Calculated properties

* Y4ZnP4O (space group P-43m): DFT-PBEsol volume 20.0 Å³ per atom
* BaSrOSe (space group P4/mmm), at 4 GPa: DFT-PBE theoretical smallest direct gap 1.679 eV